At the r2SCAN level, LaNi9In2 (100) (P4/mbm, #127) (12.3 Å slab) shows a surface energy of 1.8 J/m2. At the HSE06 level, β-strontium carbodiimide (10-10) (R-3m, #166) (4.6 Å slab) shows a surface energy of 0.9 J/m2. At the PBEsol level, SrFe2NAs (100) (Cmcm, #63) (5.8 Å slab) shows a surface energy of 1.6 J/m2. According to PBEsol, PdAuSb2 (10-10) (P-3m1, #164) (7.4 Å slab) has a surface energy of 0.6 J/m2. At the HSE06 level, the (001) surface of Nb2W8Mo (C2/m) (20.5 Å film) (remark: doubtful: it includes the strain energy of another functional's geometry) shows a surface energy of 3.9 J/m2. At the HSEsol level, La2PtPd2 (010) (Immm, #71) (13.3 Å slab) (remark: doubtful: it includes the strain energy of another functional's geometry) shows a surface energy of 1.1 J/m2. At the LDA level, Mn2Pd3Au6 (100) (C2/m, #12) (8.6 Å slab) (remark: doubtful: it includes the strain energy of another functional's geometry) shows a surface energy of 1.8 J/m2. At the optPBE-vdW level, the (100) surface of LiNbWO6 (P-421m) (9.4 Å film) (remark: doubtful: it includes the strain energy of another functional's geometry) shows a surface energy of 0.9 J/m2. At the rMS-RPBEl level, HgSb2 (110) (I4_1/amd, #141) (6.2 Å slab) (remark: doubtful: it includes the strain energy of another functional's geometry) shows a surface energy of 0.5 J/m2. At the optB86b-vdW level, YScGe2 (110) (Pmc2_1, #26) (9.4 Å slab) (remark: doubtful: it includes the strain energy of another functional's geometry) shows a surface energy of 1.5 J/m2. According to r²SCAN+rVV10, the (100) surface of TiPd3 (I4/mmm) (7.7 Å film) has a surface energy of 2.3 J/m2. According to MACE-MPA-0 (machine-learned potential), the (100) surface of ScSeS (P21) (14.7 Å film) (remark: doubtful: the cells may differ in a second way, such as a distortion that only some of them made, so their differences needn't come from the stated change) has a surface energy of 0.5 J/m2. According to r²SCAN+D3(BJ)-ATM, MgHf4N5 (110) (I4/m, #87) (10.0 Å slab) (remark: doubtful: it includes the strain energy of another functional's geometry) has a surface energy of 2.8 J/m2. At the PBEsol level, Ti3Mo3Al2 (10-10) (R32, #155) (6.1 Å slab) shows a surface energy of 2.4 J/m2. According to HSE06, Zr3CoGe2 (100) (Pnma, #62) (16.0 Å slab) (remark: doubtful: it includes the strain energy of another functional's geometry) has a surface energy of 1.8 J/m2. According to r2SCAN, the (11-20) surface of HgInPSe (R3m) (6.3 Å film) has a surface energy of 0.5 J/m2. According to HISS, BaPd2Au (11-20) (R-3m, #166) (9.2 Å slab) (remark: doubtful: it includes the strain energy of another functional's geometry) has a surface energy of 0.8 J/m2. According to LDA (VWN), the (100) surface of Ba2ZnBi2 (Cmc21) (9.7 Å film) (remark: doubtful: it includes the strain energy of another functional's geometry) has a surface energy of 0.7 J/m2. At the HSE06 level, Ta4CoAl (110) (P4/mcc, #124) (8.8 Å slab) (remark: doubtful: it includes the strain energy of another functional's geometry) shows a surface energy of 3.0 J/m2. According to HSE06, ScTaGa (100) (P4/nmm, #129) (9.7 Å slab) (remark: doubtful: it includes the strain energy of another functional's geometry) has a surface energy of 2.1 J/m2. At the PET-OMat-S (machine-learned potential) level, Ir3Se2Te4 (110) (C2/m, #12) (7.7 Å slab) shows a surface energy of 1.0 J/m2. According to MACE-MPA-0 (machine-learned potential), Y2Cr2C3 (010) (C2/m, #12) (6.7 Å slab) has a surface energy of 2.0 J/m2. At the PET-OMat-S (machine-learned potential) level, FeCo5 (110) (P4/mmm, #123) (3.5 Å slab) shows a surface energy of 2.5 J/m2. According to PBEsol, NpAsTe (100) (P4/nmm, #129) (6.1 Å slab) has a surface energy of 1.1 J/m2.